Computed values

Q: What does harmonic transition-state theory on r2SCAN+rVV10//rev-vdW-DF2 give for the SiH2Cl2* → SiHCl2* + H* step on Co/Si-terminated CoSi(100) carrying 1.3 preadsorbed N,N'-diisopropylacetamidinate (iPr-amd) ligands per nm² (1.56 nm² cell, iPr-amd: N,N'-diisopropylacetamidinate) (remark: the same calculation in rev-vdW-DF2 missed its lab check on clean surfaces' barriers; the slab's lower magnetic state isn't used)?
A: The log10 of the reverse rate constant in s⁻¹ at 300 °C, per site at unit coverages is 8.1 and the log10 of the reactive sticking coefficient at 300 °C, neglecting site blocking by the layer is 0.0.

Task: estimate the harmonic transition-state theory on r2SCAN+rVV10//rev-vdW-DF2 result for SiH2I2* dissociation into SiHI2* and H* on Si-terminated NiSi2(111) with 8.7 preadsorbed Cl atoms per nm² (lateral cell area: 1.15 nm²) (remark: the same calculation in rev-vdW-DF2 missed its lab check on clean surfaces' barriers; the surface itself rearranges; an adsorbed state may be short-lived; the layer rearranges into a higher form than its reference, and a lower one may exist).
Answer: log10 of the reverse rate constant in s⁻¹ at 300 °C, per site at unit coverages 4.0

Q: What does harmonic transition-state theory on optB88-vdW//rev-vdW-DF2 give for the surface reaction CH3CH2I* → CH2CH2I* + H* over Rh(111) in the presence of 1.9 adsorbed acac groups per nm² (1.57 nm² cell, acac: acetylacetonate) (remark: the same calculation in rev-vdW-DF2 missed its lab check on clean surfaces' barriers; an adsorbed state may be short-lived)?
A: The log10 of the reverse rate constant in s⁻¹ at 300 °C, per site at unit coverages is 7.4.

Task: estimate the harmonic transition-state theory on RPBE//rev-vdW-DF2 result for SiH2I2* dissociation into SiHI2* and H* on Si-terminated CoSi2(111) with 9.0 preadsorbed Cl atoms per nm² (lateral cell area: 1.12 nm²) (remark: the surface itself rearranges; the layer rearranges into a higher form than its reference, and a lower one may exist; may include a further rebuilding of the surface).
Answer: log10 of the reverse rate constant in s⁻¹ at 300 °C, per site at unit coverages 11.9 and log10 of the reactive sticking coefficient at 300 °C, neglecting site blocking by the layer -33.4

Task: estimate the harmonic transition-state theory on RPBE//rev-vdW-DF2 result for Cl loss from adsorbed SiH2Cl2 to give SiH2Cl* and Cl* on the Ni/Si termination of NiSi(111) after preadsorption of 8.6 CO/nm² (lateral cell area: 1.16 nm²) (remark: the surface itself rearranges; the layer rearranges into a higher form than its reference, and a lower one may exist; the barrier may be too high, as the path starts above the reactants' lowest state).
Answer: log10 of the reverse rate constant in s⁻¹ at 300 °C, per site at unit coverages -19.3

Task: estimate the harmonic transition-state theory on RPBE//rev-vdW-DF2 result for the reaction AlH(CH3)2* → AlH(CH3)* + CH3* on Al-terminated γ-TiAl(110) precovered with 3.7 CH3CH(CH3)O per nm² (lateral cell area: 1.37 nm²) (remark: the layer rearranges into a higher form than its reference, and a lower one may exist; the search may have missed a lower arrangement of the layer; the barrier may be far too high, as the top wasn't joined to the reactant; no saddle, as the path falls straight to the products; further bonds break past the saddle).
Answer: log10 of the reverse rate constant in s⁻¹ at 300 °C, per site at unit coverages 0.1

Task: estimate the harmonic transition-state theory on rev-vdW-DF2 result for the reaction HCOOH* → HCO* + OH* on Ru(0001) precovered with 1.3 hfac per nm² (1.59 nm² cell, hfac: hexafluoroacetylacetonate) (remark: this method missed its lab check on clean surfaces' barriers).
Answer: log10 of the reverse rate constant in s⁻¹ at 300 °C, per site at unit coverages 5.4

Task: estimate the harmonic transition-state theory on rev-vdW-DF2 result for dissociation of adsorbed PF3 into PF2* and F* on Al-terminated Ni2Al3(10-11) (remark: this method missed its lab check on barriers; no saddle, as the path falls straight to the products; further bonds break past the saddle).
Answer: log10 of the reverse rate constant in s⁻¹ at 300 °C, per site at unit coverages 6.3 and log₁₀ of the surface reaction probability per collision from the gas phase at 300 °C 0.0

Task: estimate the harmonic transition-state theory on rev-vdW-DF2 result for the reaction BH2OC(CH3)(CHC(CH3)(O))* → BHOC(CH3)(CHC(CH3)(O))* + H* on Ir(100) (remark: this method missed its lab check on barriers; no saddle was found on the path).
Answer: log10 of the reverse rate constant in s⁻¹ at 300 °C, per site at unit coverages 8.0 and log₁₀ of the surface reaction probability per collision from the gas phase at 300 °C 0.0

Task: estimate the harmonic transition-state theory on r2SCAN+rVV10//rev-vdW-DF2 result for the elementary step MoF6* → MoF5* + F* on F-covered Mo(110) with 10.7 preadsorbed F atoms per nm² (lateral cell area: 1.12 nm²) (remark: the same calculation in rev-vdW-DF2 missed its lab check on clean surfaces' barriers; the layer rearranges into a higher form than its reference, and a lower one may exist; an adsorbed state may be short-lived; it may split as it lands; the layer has a lower arrangement that the search missed; DFT didn't follow the whole path).
Answer: log10 of the reverse rate constant in s⁻¹ at 300 °C, per site at unit coverages 1.0

Task: estimate the harmonic transition-state theory on rev-vdW-DF2 result for the reaction TaHCp2* → TaH(Cp)* + (Cp)* on N-terminated ε-TaN(10-11) (remark: this method missed its lab check on barriers).
Answer: log10 of the reverse rate constant in s⁻¹ at 300 °C, per site at unit coverages 2.4

Q: What does harmonic transition-state theory on optB88-vdW//rev-vdW-DF2 give for CH3CH(CH3)NC(CH3)N* dissociating to CH3CH(CH3)NCCH3* + N* on Al/Cu-terminated θ-CuAl2(101) (remark: the same calculation in rev-vdW-DF2 missed its lab check on barriers; the surface itself rearranges; a lower minimum than the products' lies just after the saddle)?
A: The log10 of the reverse rate constant in s⁻¹ at 300 °C, per site at unit coverages is 1.8.

Q: What does harmonic transition-state theory on optB88-vdW//rev-vdW-DF2 give for Al(C2H5)2* + RuF5* -> Al(C2H5)2F* + RuF4* on Al/Ru-terminated RuAl (110) (remark: the same calculation in rev-vdW-DF2 missed its lab check on barriers; no saddle was found on the path; further bonds break past the saddle)?
A: The log10 of the reverse rate constant in s⁻¹ at 300 °C, per site at unit coverages is -0.6.

Task: estimate the harmonic transition-state theory on optB88-vdW//rev-vdW-DF2 result for the reaction Al(CH3)(Cp)* → Al(CH3)* + (Cp)* on Al-terminated NiAl(100) (remark: the same calculation in rev-vdW-DF2 missed its lab check on barriers; no saddle, as the path falls straight to the products).
Answer: log10 of the reverse rate constant in s⁻¹ at 300 °C, per site at unit coverages 1.7

Q: What does harmonic transition-state theory on optB88-vdW//rev-vdW-DF2 give for the reaction SiH2I2* → SiH2I* + I* on Ru/Si-terminated CsCl-type RuSi(110) precovered with 14.4 Si per nm² (0.97 nm² cell) (remark: the same calculation in rev-vdW-DF2 missed its lab check on clean surfaces' barriers; the surface itself rearranges)?
A: The log10 of the reverse rate constant in s⁻¹ at 300 °C, per site at unit coverages is -0.6.

Q: What does harmonic transition-state theory on optB88-vdW//rev-vdW-DF2 give for the reaction Ti(CH3)2Cp2* → Ti(CH2)(CH3)Cp2* + H* on Si/Ti-terminated Ti5Si3(0001) (remark: the same calculation in rev-vdW-DF2 missed its lab check on barriers; a bond is so stretched that an adsorbate may be little more than its pieces; the program warned about an electronic state; an adsorbate's ring lies on the surface, and has nearly left its metal; only an estimate, as no saddle converged)?
A: The log10 of the reverse rate constant in s⁻¹ at 300 °C, per site at unit coverages is -6.9.

Q: What does harmonic transition-state theory on r2SCAN+rVV10//rev-vdW-DF2 give for the reaction CuI* + Al* → AlI* + Cu* on Cu(111) (remark: the same calculation in rev-vdW-DF2 missed its lab check on barriers; the saddle is only one stage's, and another may be higher; DFT didn't follow the whole path)?
A: The log10 of the reverse rate constant in s⁻¹ at 300 °C, per site at unit coverages is 11.9.

Task: estimate the harmonic transition-state theory on RPBE//rev-vdW-DF2 result for the reaction SiH4* → SiH3* + H* on Si-terminated MnP-type RhSi(011) (axes b < a < c) precovered with 4.4 PF3 per nm² (1.58 nm² cell) (remark: no saddle was found on the path).
Answer: log10 of the reverse rate constant in s⁻¹ at 300 °C, per site at unit coverages 12.0

Q: What does harmonic transition-state theory on RPBE//rev-vdW-DF2 give for the reaction Co(EtCp)* → Co(cyclo[C(CHCH3)CHCHCHCH])* + H* on Co(0001) (remark: an adsorbate's ring lies on the surface, and has nearly left its metal; the barrier may be too low, as DFT didn't follow the whole path)?
A: The log10 of the reverse rate constant in s⁻¹ at 300 °C, per site at unit coverages is 7.4.

Q: What does harmonic transition-state theory on optB88-vdW//rev-vdW-DF2 give for the reaction SiH2I2* → SiHI2* + H* on Si-terminated PtSi(011) (axes b < a < c) precovered with 17.7 Pt per nm² (1.58 nm² cell) (remark: the same calculation in rev-vdW-DF2 missed its lab check on clean surfaces' barriers; a pose with a barely broken bond is lower; an adsorbed state may be short-lived; the saddle is mainly another motion than the bond's breaking)?
A: The log10 of the reverse rate constant in s⁻¹ at 300 °C, per site at unit coverages is 3.7.

Q: What does harmonic transition-state theory on RPBE//rev-vdW-DF2 give for SiH2I2* → SiH2I* + I* over Si-terminated tetragonal WSi2(112) in the presence of 4.8 CH3 per nm² (lateral cell area: 1.24 nm²) (remark: the surface itself rearranges; the barrier may be too high, as the path starts above the reactants' lowest state; the layer rearranges into a higher form than its reference, and a lower one may exist)?
A: The log10 of the reverse rate constant in s⁻¹ at 300 °C, per site at unit coverages is 5.8.

Q: What does harmonic transition-state theory on r2SCAN+rVV10//rev-vdW-DF2 give for the reaction AlH(CH3)2* → AlH(CH3)* + CH3* on Al/Sc-terminated Al3Sc(111) precovered with 2.5 (MeCp) per nm² (lateral cell area: 2.03 nm²) (remark: the same calculation in rev-vdW-DF2 missed its lab check on clean surfaces' barriers; the surface itself rearranges; may include a further rebuilding of the surface)?
A: The log10 of the reverse rate constant in s⁻¹ at 300 °C, per site at unit coverages is 6.8 and the log10 of the reactive sticking coefficient at 300 °C, neglecting site blocking by the layer is -0.1.

Q: What does harmonic transition-state theory on optB88-vdW//rev-vdW-DF2 give for the reaction Pt(CH3)3(Cp)* → Pt(CH3)2(Cp)* + CH3* on Pt(111) (remark: the same calculation in rev-vdW-DF2 missed its lab check on barriers; an adsorbate's ring lies on the surface, and has nearly left its metal)?
A: The log10 of the reverse rate constant in s⁻¹ at 300 °C, per site at unit coverages is -15.6.

Task: estimate the harmonic transition-state theory on optB88-vdW//rev-vdW-DF2 result for the reaction NH* + O* → OH* + N* on Sc/Si-terminated ScSi(010) (axes c < a < b) (remark: the same calculation in rev-vdW-DF2 missed its lab check on barriers).
Answer: log10 of the reverse rate constant in s⁻¹ at 300 °C, per site at unit coverages 12.7

Task: estimate the harmonic transition-state theory on optB88-vdW//rev-vdW-DF2 result for the elementary step SiI2N(CH3)2* → N(CH3)2* + SiI2* over Mo/Si-terminated MoSi2(110) (tetragonal phase) (remark: the same calculation in rev-vdW-DF2 missed its lab check on barriers; the barrier may be far too high, as the path may not begin at the reactant's lowest pose).
Answer: log10 of the reverse rate constant in s⁻¹ at 300 °C, per site at unit coverages 5.5

Task: estimate the harmonic transition-state theory on rev-vdW-DF2 result for the elementary step CH4* → CH3* + H* on CoAl(110) (Al/Co termination) precovered with 7.7 CH3 nm⁻² (lateral cell area: 0.91 nm²) (remark: this method missed its lab check on clean surfaces' barriers; the program warned about an electronic state; the barrier may be too high, as the path starts above the reactants' lowest state).
Answer: log10 of the reverse rate constant in s⁻¹ at 300 °C, per site at unit coverages 8.6

Q: What does harmonic transition-state theory on RPBE//rev-vdW-DF2 give for the reaction SiH2Cl2* → SiH2Cl* + Cl* on Si-terminated Mo3Si(110) precovered with 7.4 Br per nm² (1.35 nm² cell)?
A: The log10 of the reverse rate constant in s⁻¹ at 300 °C, per site at unit coverages is 4.9 and the log10 of the reactive sticking coefficient at 300 °C, neglecting site blocking by the layer is -36.3.

Task: estimate the harmonic transition-state theory on r2SCAN+rVV10//rev-vdW-DF2 result for the reaction NiCp(NO)* + H* → Ni(NO)* + CpH* on Ni(111) (remark: the same calculation in rev-vdW-DF2 missed its lab check on barriers; a ligand is bound by another atom than usual; the path's real top is probably higher; only an estimate, as no saddle converged).
Answer: log10 of the reverse rate constant in s⁻¹ at 300 °C, per site at unit coverages 7.5

Q: What does harmonic transition-state theory on optB88-vdW//rev-vdW-DF2 give for the reaction COH* → OH* + C* on Si-terminated HfSi(210) (axes b < c < a) (remark: the same calculation in rev-vdW-DF2 missed its lab check on barriers; the surface itself rearranges)?
A: The log10 of the reverse rate constant in s⁻¹ at 300 °C, per site at unit coverages is -3.3.